First-principles data

Calculations on Ac4TiO4Se4 [C2/m] with r2SCAN meta-GGA yield an E$_{hull}$ of 41 meV atom⁻¹, a cohesion energy of 6.06 eV per atom, a mass per unit volume of 7.06 g/cm^3 and a heat of formation with spin-orbit effects included of -2.964 eV per atom.